hexagonal AlCr2Ti2N3 [P6_3mc, No. 186], -4.5% (0001) biaxial strain by PBE (remark: doubtful: a reported test of magnetic order or of stability may not show what is said of it) -> net magnetic moment μ 0.44 Bohr magnetons per atom
hexagonal ScTlS2 [P6_3/mmc, No. 194], +2% (0001) biaxial strain by LDA -> E(ε) − E(0) 6.078 meV per atom, ⟨σ_∥⟩ (tension positive) 2.200 GPa
HfNi12Ga3 [P4/mmm], +1% biaxial strain in the (001) plane by LDA -> lattice constant a 3.588 Å, c-axis lattice parameter 13.74 Å, mass per unit volume 10.25 g cm⁻³, average nearest-neighbor distance 2.461 Å, shortest Ni nearest-neighbour distance 2.446 Å, d_max from Ni to its first coordination shell 2.570 Å
tetragonal SiPb [I-4m2, No. 119] by PBE -> density of electronic states g(E) within roughly 0.2 eV on either side of the Fermi level 0.495 states/eV per atom, ⟨v_F⟩ 11.44 10⁵ m/s
cubic Cu [Fm-3m, No. 225] by WC -> density of electronic states g(E) within roughly 0.2 eV on either side of the Fermi level 0.298 states/eV per atom, ⟨v_F⟩ 10.90 10⁵ m/s
trigonal Ga2BAs3 [P3m1, No. 156], (0001) plane strained biaxially by +2%, remaining dimensions unchanged by PBE (remark: without LO-TO splitting) -> highest-frequency Γ mode without LO–TO splitting 595 cm^-1
B1 NaBr by GW (G0W0@PBE) -> calculated bandgap energy 6.80 eV [measured: band gap = 7.5 eV (rock-salt, approximate)]
SnZnO2 [P4mm] by mBJ -> calculated bandgap energy 2.36 eV
VTe2, nanosheet by PET-OMat-S (machine-learned potential) -> mean 2D Young's modulus 51.67 N/m
rhombohedral ordered In2S1.5Se1.5 [R32, No. 155], -3.6% (10-10) biaxial strain by PET-MAD-S 1.6 (machine-learned potential) -> E(ε) − E(0) 18.43 meV per atom, ⟨σ_∥⟩ (tension positive) -3.352 GPa
InAl2GaAs3Sb [Cm], Cm order with 46% unlike pairs by r²SCAN -> E_rel (reference: Cm ordering, 54% unlike pairs) 0.522 meV per atom
InGaY2N4 [P-42m] by PBE -> c13 102.3 GPa, c33 147.2 GPa, c44 40.93 GPa
trigonal Ta3Pb3C4Ge2 [P3m1, No. 156], fixed Sn3Ta3C4Ge2 cell by LDA -> density of electronic states g(E) within roughly 0.4 eV on either side of the Fermi level 0.432 states/eV per atom
trigonal ordered Sn0.25Ge0.75O2 [P3m1, No. 156] by PBE (remark: doubtful) -> directional harmonic mean hole mass ⟨1/m_h*⟩⁻¹ 2.671 m₀
rhombohedral FeMnO3 [R3c, No. 161] by PBE -> largest atomic spin magnetic moment 3.849 Bohr magnetons
trigonal Al6PAs5 [P3m1, No. 156] by MACE-MPA-0 (machine-learned potential) -> atomic volume 23.0 Å³ per atom
orthorhombic AuNiY2Mg [Cmmm, No. 65] by PET-OMat-S (machine-learned potential) -> wavenumber of the lowest-lying optical phonon at the Brillouin zone centre (negative if imaginary) 47.57 cm^-1
cubic TaGe [F-43m, No. 216] by PBEsol -> mass per unit volume 8.730 g cm⁻³, average nearest-neighbor distance 2.502 Å, lattice constant a 5.778 Å, average distance from the Ta site to its 4 nearest neighbors 2.502 Å
ferroelectric NaNO2, sheared by +4.5% between the [001] and [100] axes by PBEsol (remark: without LO-TO splitting) -> highest-frequency Γ mode without LO–TO splitting 1343 cm^-1 [measured: unstrained NaNO2 (ferroelectric, Imm2): highest zone-centre phonon = 1320 cm⁻¹ (298 K, nu1 internal mode, A1; only TO frequencies listed)]
hexagonal ordered Cd0.5Zn0.5S [P-6m2, No. 187] by rVV10 -> mass per unit volume 3.941 g cm⁻³, average nearest-neighbor distance 2.401 Å, lattice constant a 4.063 Å, c-axis lattice parameter 14.26 Å, average distance from the Cd site to its 3 nearest neighbors 2.440 Å
trigonal Al3AsSb2 [P3m1, No. 156], +1.5% (11-20) biaxial strain by LDA -> E(ε) − E(0) 4.689 meV per atom, ⟨σ_∥⟩ (tension positive) 1.871 GPa
trigonal Ga3InTe2Se2 [P3m1, No. 156], under 2 GPa by HSE06 -> calculated bandgap energy 0.63 eV
orthorhombic Ru3NbTaTi [Pmm2, No. 25] by PET-OMAD-S (machine-learned potential) (remark: without LO-TO splitting) -> highest-frequency Γ mode without LO–TO splitting 290 cm^-1
fcc Ca, under 8 GPa by r²SCAN (remark: doubtful) -> density of electronic states g(E) within roughly 0.2 eV on either side of the Fermi level 0.848 states/eV per atom